## Li4CoCrO6 [C2]
r²SCAN+U shifted to the HSE06 gap results
index of refraction for c-polarized light (589 nm): 2.24
refractive index at 589 nm normal to the bc plane: 2.56
index of refraction along b at a wavelength of 589 nm: 2.57

## C18H10FeN6Pd [Pnnm]
r²SCAN+rVV10 shifted to the HSE06 gap results
refractive index along the a axis at 589 nm: 2.07
index of refraction along b at a wavelength of 589 nm: 1.97
index of refraction for c-polarized light (589 nm): 1.76

## Cs2NbBr5Cl [I4mm]
r²SCAN+rVV10 shifted to the HSE06 gap results
refractive index perpendicular to the c axis at 589 nm: 2.00
index of refraction for c-polarized light (589 nm): 2.03

## Cs2 F12 Li1 Rh3 [No. 166]
r²SCAN shifted to the HSE06 gap results
refractive index perpendicular to the c axis at 589 nm: 1.78
index of refraction for c-polarized light (589 nm): 1.70